DFT results

CoRu [P2_1/m], cell parameters taken from CoFe; r²SCAN (remark: doubtful: a control may not isolate what it is meant to, or may not be quite as described); density of states within about 0.2 eV of the Fermi level 1.000 states/eV per atom
HfTiMo2C4 [C2/m], uniaxial strain ε = -3% along [010]; PBE+rVV10L; density of states within about 0.2 eV of the Fermi level 0.273 states/eV per atom